crystal & symmetry & functional & plasma energy ħω_p [eV] & r.m.s. Fermi speed [×10⁵ m/s] & resistivity–mean free path product (ρλ) [×10⁻¹⁶ Ω m²] & lowest free-carrier plasma energy [eV] & highest plasma frequency ω$_p$ in any direction [eV] & best-axis ρλ [×10⁻¹⁶ Ω m²] \\
\hline
Rh$_2$Zn$_4$GeSi & P$\bar{6}$m2 & r2SCAN & 5.76 & 10.5 & 16.0 & 2.31 & 6.87 & 11.4 \\